DFT results

Formula, Space group, System, Method, Result
ZnSnF6, No. 148, -, DFT (r2SCAN), density 4.66 g/cm³; energy above competing phases -78 meV/atom; cohesive energy 3.90 eV/atom
Sc3Mg3In2, No. 123, no spin, r²SCAN+rVV10, density 4.05 g/cm³; cohesive energy 3.18 eV/atom; states at Fermi level 0.783 per eV per atom